Task: estimate the transition-state theory on r²SCAN+rVV10 result for the reaction O-[C3H7Cl2Si]* + HfCl4 → O-HfCl3* + [C3H7Cl2Si]Cl* at a full inhibitor layer of trichloro(propyl)silane (bound by Si(nPr)Cl3 + H* → SiC3H7Cl2* + HCl; 2.5 per nm²), less one molecule per cell, on a-HfO2 slab with 6.7 surface OH per nm² (in-plane cell area 1.19 nm², pressure of the gas 10 Pa) (remark: not checked against measurements; an unconfirmed saddle; one patch of a glass that a learned potential made; the product can fall back, so it assumes a further step that takes 1 s; with estimated vibrations).
Answer: log10 of the net rate per site in s⁻¹, ignoring competing reactions (150 °C) -16.3, log10 of the net rate per site in s⁻¹, ignoring competing reactions (250 °C) -13.1 and log10 of the net rate per site in s⁻¹, ignoring competing reactions (350 °C) -11.1

Task: estimate the transition-state theory on optB88-vdW//r²SCAN+rVV10 result for the reaction RuO4 → RuO3* + O* at a full inhibitor layer of isopropanol (bound by iPrOH → C3H7O* + ½ H2; 3.4 per nm²), less one molecule per cell, on clean copper (111) surface (in-plane cell area 1.48 nm², pressure of the gas 10 Pa) (remark: not checked against measurements; the product can fall back, so it assumes a further step that takes 1 s; with estimated vibrations).
Answer: log10 of the net rate per site in s⁻¹, ignoring competing reactions (150 °C) -3.6, log10 of the net rate per site in s⁻¹, ignoring competing reactions (250 °C) -2.8 and log10 of the net rate per site in s⁻¹, ignoring competing reactions (350 °C) -2.2

Q: What does r²SCAN+rVV10 give for TiN(111) terminated by a full O overlayer where the next N plane would sit, with one H per three O (in-plane cell area 1.62 nm²)?
A: The work function is 3.53 eV.

Task: estimate the ωB97M-V//r²SCAN+rVV10 result for the reaction HfCp(NMe2)3 → Hf(C5H5)(NMe2)2* + NMe2* (opening one of the surface's Si-O bonds; HfCp(NMe2)3 = (cyclopentadienyl)tris(dimethylamido)hafnium) on α-cristobalite SiO2(101) surface with 4.9 Si-H groups per nm² (in-plane cell area 1.63 nm²) (remark: r2SCAN+rVV10 missed its lab check on barriers; a lower path may exist).
Answer: activation barrier (from the adsorbed state) 2.58 eV and transition-state energy (relative to the separated reactants) 1.83 eV

Q: What does transition-state theory on rev-vdW-DF2//r²SCAN+rVV10 give for the reaction [C4H9S]* + Hf(NMe2)4 → NMe2* + [C4H9S]Hf(NMe2)3 (Hf(NMe2)4 = tetrakis(dimethylamido)hafnium) at a full inhibitor layer of butanethiol (bound by BuSH → C4H9S* + ½ H2; 6.1 per nm²), less one molecule per cell, on clean tungsten (110) surface (in-plane cell area 1.48 nm², pressure of the gas 10 Pa) (remark: not checked against measurements; from a constrained structure, not a true saddle; the reference layer relaxed to a lower form; with estimated vibrations)?
A: The log10 of the rate constant of the reaction from the adsorbed state in s⁻¹ (250 °C) is -46.2.

Q: What does transition-state theory on optB88-vdW//r²SCAN+rVV10 give for the reaction Rh(acac)3 → C15H20O6Rh* + H* (by C-H scission; Rh(acac)3 = tris(acetylacetonato)rhodium) on clean ruthenium (0001) surface (in-plane cell area 1.57 nm², pressure of the gas 10 Pa) (remark: r2SCAN+rVV10 missed its lab check on sticking probabilities; assumes that the H is carried off; crowded by its periodic images; the adsorbed molecule has a nearly broken bond; with estimated vibrations)?
A: The log10 of the net rate per site in s⁻¹, ignoring competing reactions (150 °C) is 2.9, the log10 of the net rate per site in s⁻¹, ignoring competing reactions (250 °C) is 4.0, the log10 of the net rate per site in s⁻¹, ignoring competing reactions (350 °C) is 4.0 and the log10 of the net rate per site in s⁻¹, ignoring competing reactions (450 °C) is 4.0.

Q: What does transition-state theory on optB88-vdW//r²SCAN+rVV10 give for bis(ethylcyclopentadienyl)ruthenium adsorbed on a full inhibitor layer of aniline (bound by aniline → C6H6N* + H*; 2.7 per nm²), less one molecule per cell, on bare a-Al2O3 (in-plane cell area 1.11 nm², pressure of the gas 10 Pa) (remark: not checked against measurements; crowded by its periodic images; one patch of a glass that a learned potential made; with estimated vibrations)?
A: The log10 of the equilibrium fractional coverage by the intact molecule, ignoring reactions (250 °C) is 0.0.

Task: estimate the transition-state theory on ωB97M-V//r²SCAN+rVV10 result for Mo(CO)6 adsorbed on a full inhibitor layer of octylphosphonic acid (bound by OctPO3H2 + NH2* → PC8H18O3* + NH3; 4.3 per nm²) on a-Si3N4 with 4.3 NH2/nm² and 4.3 NH/nm² (in-plane cell area 1.16 nm²) (remark: not checked against measurements; one patch of a glass that a learned potential made; the slab has a lower form; with estimated vibrations).
Answer: Arrhenius activation energy of molecular desorption (250 °C) 0.42 eV, log10 of the rate constant of molecular desorption in s⁻¹ (150 °C) 11.4, log10 of the rate constant of molecular desorption in s⁻¹ (250 °C) 12.3 and log10 of the rate constant of molecular desorption in s⁻¹ (350 °C) 13.0

Task: estimate the transition-state theory on r²SCAN+rVV10 result for the reaction Hf(NMe2)4 → Hf(NMe2)3* + NMe2* (Hf(NMe2)4 = tetrakis(dimethylamido)hafnium) at a full inhibitor layer of pyridine (bound by pyridine → C5H4N* + H*; 2.0 per nm²) on amorphous MoO3 with 4.1 OH per nm² (a model of molybdenum's native oxide) (1.46 nm² cell, gas at 10 Pa) (remark: not checked against measurements; a structure isn't fully relaxed; a surface atom is drawn up, over an unknown barrier; from a constrained structure, not a true saddle; its electronic state is in doubt; one patch of a glass that a learned potential made; the product can fall back, so it assumes a further step that takes 1 s; with estimated vibrations).
Answer: log10 of the net rate per site in s⁻¹, ignoring competing reactions (150 °C) 3.3, log10 of the net rate per site in s⁻¹, ignoring competing reactions (250 °C) -0.4 and log10 of the net rate per site in s⁻¹, ignoring competing reactions (350 °C) -2.9